Calculated properties

La2Pd5Zn2 [P4/mmm] by r2SCAN => unscreened Drude ħω_p 4.34 eV, lowest plasmon excitation energy 10.80 eV, LSPR quality factor −ε′/ε″ (λ = 633 nm) 0.06, αs (opaque sample) 44 %, luminous transmittance T_lum for a 10 nm thin film 32 %, spectral width of the indefinite-permittivity range 0.00 eV
Cu2Au8Al [C2/m] by r2SCAN => unscreened Drude ħω_p 7.28 eV, minimum principal-axis bare plasma energy ħω_p,min 6.93 eV, LSPR quality factor −ε′/ε″ (λ = 633 nm) 1.8, αs (opaque sample) 23 %, luminous transmittance T_lum for a 10 nm thin film 45 %, spectral width of the indefinite-permittivity range 0.00 eV